Calculated properties

Q: What does r2SCAN meta-GGA give for an O atom (bonded to 1 In, 2 Ga and 1 Zn; 3.13 Å from the defect) at an O vacancy (charge +2; the missing O was bonded to 3 In; nearest metals In at 2.2 Å, In at 2.3 Å, In at 2.4 Å, Zn at 2.8 Å and Ga at 3.4 Å) in amorphous InGaZnO4 cooled from the melt at 3 K/ps (remark: such values missed their lab check; a learned potential made the glass; includes a lasting rearrangement of the glass)?
A: The ¹⁷O quadrupole coupling C_Q (eQV_zz/h) is -2.05 MHz and the quadrupolar asymmetry parameter ηQ is 0.57.